Sr$_2$NaIO$_6$ [P2$_1$/c], p-type carriers | HSE06 with spin–orbit coupling (remark: The holes are so heavy that they may hop rather than move in bands, which the calculation assumes) | absolute Seebeck coefficient S(T = 600 K) at doping level N = 1e+18 cm⁻³: 841 μV/K | absolute Seebeck coefficient S(T = 600 K) at doping level N = 1e+19 cm⁻³: 643 μV/K | absolute Seebeck coefficient S(T = 600 K) at doping level N = 1e+20 cm⁻³: 444 μV/K | absolute Seebeck coefficient S(T = 600 K) at doping level N = 1e+21 cm⁻³: 247 μV/K
cubic BaF$_2$ [Fm$\bar{3}$m], free carriers (electrons) | r2SCAN with spin–orbit coupling | absolute Seebeck coefficient S(T = 600 K) at doping level N = 1e+18 cm⁻³: -502 μV/K | absolute Seebeck coefficient S(T = 600 K) at doping level N = 1e+19 cm⁻³: -307 μV/K | absolute Seebeck coefficient S(T = 600 K) at doping level N = 1e+20 cm⁻³: -140 μV/K | absolute Seebeck coefficient S(T = 600 K) at doping level N = 1e+21 cm⁻³: -101 μV/K
Zn$_6$Ba$_3$Si$_4$TeO$_{20}$ [C2/m], free carriers (electrons) | r2SCAN with spin–orbit coupling | absolute Seebeck coefficient S(T = 600 K) at doping level N = 1e+18 cm⁻³: -479 μV/K | absolute Seebeck coefficient S(T = 600 K) at doping level N = 1e+19 cm⁻³: -284 μV/K | absolute Seebeck coefficient S(T = 600 K) at doping level N = 1e+20 cm⁻³: -114 μV/K
K$_2$OHBr [P2$_1$/m], p-type carriers | r2SCAN with spin–orbit coupling (remark: The holes are so heavy that they may hop rather than move in bands, which the calculation assumes) | absolute Seebeck coefficient S(T = 600 K) at doping level N = 1e+18 cm⁻³: 863 μV/K | absolute Seebeck coefficient S(T = 600 K) at doping level N = 1e+19 cm⁻³: 664 μV/K | absolute Seebeck coefficient S(T = 600 K) at doping level N = 1e+20 cm⁻³: 466 μV/K | absolute Seebeck coefficient S(T = 600 K) at doping level N = 1e+21 cm⁻³: 269 μV/K
BaOHI [Pnma], p-type carriers | HSE06 with spin–orbit coupling | absolute Seebeck coefficient S(T = 600 K) at doping level N = 1e+18 cm⁻³: 704 μV/K | absolute Seebeck coefficient S(T = 600 K) at doping level N = 1e+19 cm⁻³: 506 μV/K | absolute Seebeck coefficient S(T = 600 K) at doping level N = 1e+20 cm⁻³: 316 μV/K | absolute Seebeck coefficient S(T = 600 K) at doping level N = 1e+21 cm⁻³: 159 μV/K
ZnHfN2 [I41/amd], electrons | r2SCAN with spin–orbit coupling | absolute Seebeck coefficient S(T = 600 K) at doping level N = 1e+18 cm⁻³: -528 μV/K | absolute Seebeck coefficient S(T = 600 K) at doping level N = 1e+19 cm⁻³: -332 μV/K | absolute Seebeck coefficient S(T = 600 K) at doping level N = 1e+20 cm⁻³: -151 μV/K | absolute Seebeck coefficient S(T = 600 K) at doping level N = 1e+21 cm⁻³: -44 μV/K
SnCa$_2$O$_4$ [Pbam], free carriers (electrons) | r2SCAN with spin–orbit coupling | absolute Seebeck coefficient S(T = 600 K) at doping level N = 1e+18 cm⁻³: -464 μV/K | absolute Seebeck coefficient S(T = 600 K) at doping level N = 1e+19 cm⁻³: -270 μV/K | absolute Seebeck coefficient S(T = 600 K) at doping level N = 1e+20 cm⁻³: -104 μV/K
AuNaF$_4$ [I4/mcm], free carriers (electrons) | HSE06 with spin–orbit coupling | absolute Seebeck coefficient S(T = 600 K) at doping level N = 1e+18 cm⁻³: -808 μV/K | absolute Seebeck coefficient S(T = 600 K) at doping level N = 1e+19 cm⁻³: -610 μV/K | absolute Seebeck coefficient S(T = 600 K) at doping level N = 1e+20 cm⁻³: -412 μV/K | absolute Seebeck coefficient S(T = 600 K) at doping level N = 1e+21 cm⁻³: -214 μV/K